Simulation summary

crystal, symmetry, functional, result, measured
SrPb2OsO6, P21/c, r2SCAN, formation energy per atom -1.62 eV/atom, -
BaAu2BiSb, P4/nmm, r2SCAN+rVV10, average atomic basin volume of barium from Bader analysis 27.5 Å³; average atomic basin volume of gold from Bader analysis 26.9 Å³; average atomic basin volume of bismuth from Bader analysis 29.7 Å³; average atomic basin volume of antimony from Bader analysis 25.9 Å³, -
HfMn2Al10, Cmcm, r2SCAN, average atomic basin volume of hafnium from Bader analysis 16.8 Å³; average atomic basin volume of manganese from Bader analysis 24.9 Å³; average atomic basin volume of aluminum from Bader analysis 13.3 Å³, -
PTeS3, P21/c, r2SCAN+rVV10 shifted to the HSE06 gap, n∞ 2.66; ε∞ 7.08; refractive index n (λ = 589 nm) 3.10; Δn(λ → ∞) 0.069; birefringence at 589 nm 0.298; direct absorption onset at α = 1 μm⁻¹ 1.95 eV, -
V2ReRu, P4/mmm, r2SCAN, number of 3d electrons per vanadium atom in filled states 3.8; band center ε_3d − EF of occupied V states -2.80 eV; number of 5d electrons per rhenium atom in filled states 6.0; band center ε_5d − EF of occupied Re states -3.38 eV; number of 4d electrons per ruthenium atom in filled states 7.3; band center ε_4d − EF of occupied Ru states -3.46 eV, -
ScTaCo4, F-43m, r2SCAN, atomic volume 13.1 A^3/atom, -
Sr4Pd3Ag, Pmm2, r2SCAN, Re εr at 633 nm wavelength -2.1; imaginary permittivity ε″ at 633 nm 13, -
BaSr2Po3, P-3m1, r2SCAN+SOC, r2SCAN gap with SOC 1.10 eV, -
C15H6CuN7S, Pmn21, r2SCAN+rVV10, formation energy per atom 0.21 eV/atom, -
RuMo2Te4, P1, r2SCAN+rVV10, bulk modulus B 46 GPa, -
FeVO4-IV, -, r2SCAN+U, formation energy per atom -2.04 eV/atom, FeVO4 (P-1): formation enthalpy = -277.72 kcal/mol (298 K)
YMnAl, Imma, r2SCAN, C44 56.1 GPa; C55 50.1 GPa; C66 48.5 GPa, -
Hf4CuN2, Cmcm, r2SCAN, interband part of Im ε(ω) at a photon energy of 3 eV 12; interband part of Im ε(ω) at a photon energy of 5 eV 7.1, -
Sc5Mg2Rh2Pd, P4/mbm, r2SCAN, atomic volume 20.5 A^3/atom, -
ScMgHfAg, P4mm, r2SCAN, unscreened Drude plasma energy 3.93 eV; lowest principal unscreened plasma frequency 2.96 eV; lowest bulk plasmon energy 12.23 eV; localized surface plasmon resonance quality factor −ε1/ε2 at 633 nm 0.51; total solar absorptance of an opaque surface 38 %; luminous transmittance T_lum for a 10 nm thin film 25 %, -
La2Ir2Al, Cmce, r2SCAN, interband part of Im ε(ω) at a photon energy of 0.5 eV 56; interband part of Im ε(ω) at a photon energy of 0.75 eV 34; interband part of Im ε(ω) at a photon energy of 1 eV 28; interband part of Im ε(ω) at a photon energy of 1.25 eV 24; interband part of Im ε(ω) at a photon energy of 1.5 eV 23; interband part of Im ε(ω) at a photon energy of 2 eV 18, -